Task: estimate the PBEsol result for Zr-site co-substituted BaZrO3 perovskite (1 Zn + 2 Ta, 8-f.u. cell) (most stable configuration found, cell and ions fully relaxed, P4/m symmetry) (remark: not checked against measurements).
Answer: lowest optical phonon frequency ω(Γ) for the 40-atom cell with no LO-TO correction 37 cm-1 and highest optic-mode wavenumber at the Brillouin-zone centre (cell of 40 atoms, LO–TO splitting omitted) 811 cm-1